{"compound": "Ca₂In₂S₅", "system": "sheet", "method": "r²SCAN+D3(BJ)", "ionization potential [eV]": 5.88}
{"compound": "tetragonal Sc₃Ru₂Co", "space_group": "P4/mmm", "method": "PBEsol", "E_f [eV/atom]": -0.46}